DFT results

amorphous Si3N4 with 4.3 NH2 and 4.3 NH per nm², reaction N-H* + WF6 → N-WF5* + HF, 1.16 nm² cell by r2SCAN+rVV10 (remark: its edge-sharing tetrahedra may be unusually reactive; one patch of a glass that a learned potential made; the slab has a lower form) -> length of the new W-N bond in the product 1.90 Å